First-principles data

crystal, symmetry, case, method, remark, result, experimental value
GaSiO3, "P-31m, no. 162", -, DFT-r2SCAN, -, E_form -2.29 eV per atom, -
YCo2B6, "Immm, no. 71", -, "r²SCAN+DMFT at 600 K with a fixed double counting, paramagnetic", -, paramagnetic DMFT band gap 0.0 eV; DMFT mass renormalization 1.18; coefficient of the T-linear electronic heat capacity per formula unit in DMFT 6.1 mJ/(mol K²); largest equal-time local moment ⟨m_z²⟩^(1/2) from dynamical mean-field theory (DMFT) 1.39 Bohr magnetons; largest persistent on-site moment along one axis in the paramagnetic DMFT solution 0.10 Bohr magnetons, -
hexagonal GeSb4Te7, -, -, r²SCAN+rVV10, -, E_form -0.12 eV per atom, "formation enthalpy -135.32 kJ/mol (layered tetradymite-like, 298 K, silver-saturated, extrapolated from 455-505 K, EMF of galvanic cells)"
BaTe2, "I4/mcm, no. 140", -, "diffusion Monte Carlo on cohesion (with LDA's fixed nodes, against r²SCAN)", -, diffusion Monte Carlo correction to the cohesive energy 0.08 eV per atom, -
Ti2C, Fd-3m, -, DFT-r2SCAN, -, elastic shear modulus 81 GPa; Young's modulus (Y) 206 GPa, -
As2TeSe2, "P21/c, no. 14", "light: 638, lifetime: 1, gap: HSE06, bands: semilocal", "HSE06, with r²SCAN's spin-orbit correction", -, calculated cell absorber E_g 1.62 eV, "As2TeSe2 (amorphous): optical gap 1.0 eV (298 K, photon energy where absorption coefficient is about 8 cm-1, optical transmission)"
Pr5Fe2B6, "R-3m, no. 166", -, DFT-r2SCAN, 4f moments left out, maximum local magnetic moment 1.91 Bohr magnetons; saturation magnetic polarisation J_s 0.00 T; abs(P(E_F)) 0.00 %; E(lowest non-FM order) − E(FM) -39 meV per magnetic atom, -
Ir4ZnAl3, "Pmmm, no. 47", -, DFT-r2SCAN, -, bulk modulus B_0 247 GPa, -
O'3-NaNiO2, C2/m, -, DFT-r2SCAN, the magnetic order is undecided, net magnetization 0.25 Bohr magnetons per atom, -
MoBe3, R-3m, (10-14) surface, DFT-r2SCAN, -, γ_surf 3.11 J m-2, -
Y6Sb5Te, "C2/m, no. 12", -, DFT-r2SCAN, -, E_form -1.46 eV per atom, -
SrSiN2(010) surface, "Cmce, no. 64", -, DFT-r2SCAN, -, γ_surf 0.68 J m-2, -
LuNiC2(111) surface, "Amm2, no. 38", spin-unpolarized, DFT-r2SCAN, -, γ_surf 1.61 J m-2, -
thortveitite-type Sc2Ge2O7, "C2/m, no. 12", -, DFT-r2SCAN, -, bulk modulus B_0 155 GPa, -
Ge2Se3, "R-3m, no. 166", -, optB86b-vdW, -, atomic volume 22.2 Å3/atom, -
CaNiGe3, "I4mm, no. 107", -, DFT-r2SCAN, -, E_form -0.44 eV per atom, -